At the r2SCAN level, MgRu₂O₅ (Imm2) shows a cell volume per atom of 10.6 A^3/atom.
According to r2SCAN, Cd2Sc2O5 (Pmn21) has a ΔHf of -2.60 eV per atom.
According to r2SCAN+rVV10, wurtzite magnesium telluride (P6₃mc) has a ρ of 3.77 g/cm^3, an energy relative to competing phases of -493 meV per atom and a cohesive energy Ec of 3.19 eV per atom. Experimentally, MgTe (P63mc) has a density of 3.85 g/cm³ (wurtzite). Experimentally, MgTe (phase not stated) has a cohesive energy of 132 kcal/mol (four-coordinate structure).
At the r2SCAN level, the (021) surface plane of B₃O₃N (Cm) shows a surface energy γ of 1.02 J m⁻².
According to r2SCAN, Re₅B₇ (P6̄m2) (no spin) has a shear modulus μ of 267 GPa and a modulus of elasticity in tension of 642 GPa.
At the r2SCAN+rVV10 level, OsSb₂O₇ (Cmmm) shows a ρ of 6.76 g/cm^3, an energy relative to competing phases of 185 meV per atom, a cohesive energy Ec of 4.62 eV per atom and an electronic DOS g(EF) of 0.10 per eV per atom.
According to HSE06, CeSi₂O₆ (P3̄1m) has a calculated minimum vertical gap between the valence and conduction bands of 3.33 eV.
At the r2SCAN+rVV10 level, FeGa₃O₆ (C2/c) shows a shear modulus μ of 74 GPa and a modulus of elasticity in tension of 197 GPa.
At the PBEsol+DMFT at 600 K with a fixed double counting, paramagnetic level, chromium dihydride (CrH₂) (I4/mmm) shows a PM-state E_gap (DMFT) of 0.0 eV, a highest DMFT-calculated instantaneous local moment along the quantization axis of 3.11 μ_B and a maximum single-axis long-lived local moment of the paramagnetic phase from DMFT of 2.62 μ_B.
According to r2SCAN+U, NbVSiO₅ (C2/c) has a ρ of 4.28 g/cm^3 and an energy relative to competing phases of 56 meV per atom.
At the r2SCAN level, the (112) surface plane of Co₆AlSi (P4/mmm) shows a surface energy γ of 2.14 J m⁻².
According to r2SCAN+rVV10, Sn₂Sb₂O₅ (C222₁) has a cell volume per atom of 16.0 A^3/atom.
At the HSE06+D3 level, Ti₈OsCu₂Te (C2/m) shows a cell volume per atom of 15.1 A^3/atom.
At the r2SCAN level, ScZr3N5 (Pbam) shows a net magnetic moment μ of 0.00 μ_B/atom.
At the r2SCAN level, LaYFe2Rh2GeSi3 (P4mm) shows a maximum local magnetic moment of 2.55 μ_B, a spontaneous magnetization of 0.00 T, an abs((N_↑ − N_↓)/(N_↑ + N_↓)) at EF of 0.00 % and an energy gain of the FM state over the most stable alternative spin configuration of -12 meV per magnetic atom.
According to r2SCAN+rVV10, RuV2O7 (Imma) has a ρ of 3.60 g/cm^3, an energy relative to competing phases of 160 meV per atom and a cohesive energy Ec of 5.62 eV per atom.
At the HSE06 level, Sr2MgOsO6 (I4/m) shows a cell volume per atom of 12.2 A^3/atom.
According to r2SCAN+rVV10, NbNF2 (P21/c) has a cell volume per atom of 11.8 A^3/atom.
At the r2SCAN level, MnRu₃ (P6₃/mmc) shows a net magnetic moment μ of 0.29 μ_B/atom.
According to r2SCAN+rVV10, AuScTe3 (P2/m) has a cell volume per atom of 29.4 A^3/atom.
At the r2SCAN level, TiW₂B₄ (Immm) shows an incompressibility of 323 GPa.
According to r2SCAN, BaZn₃O₄ (Pmn2₁) has a net magnetic moment μ of 0.00 μ_B/atom.
At the r2SCAN level, Mn4Fe5 (P-3m1) shows a maximum local magnetic moment of 3.19 μ_B, a spontaneous magnetization of 0.81 T, an abs((N_↑ − N_↓)/(N_↑ + N_↓)) at EF of 24 % and an energy gain of the FM state over the most stable alternative spin configuration of -85 meV per magnetic atom.
At the r2SCAN+U+rVV10 level, Cr₂OCl₄ (C2/m) shows a ΔHf of -1.48 eV per atom.